Simulation summary

Within r²SCAN+U, NaGdTiO4 [Pbcm] is found to have a frequency of the lowest-lying optic mode at the zone centre of -83 cm⁻¹.
Mg2CdS3 [Cmc21] was studied in r²SCAN+rVV10, where its frequency of the lowest-lying optic mode at the zone centre equals 58 cm⁻¹ and its highest zone-centre vibrational frequency including the LO shift equals 414 cm⁻¹.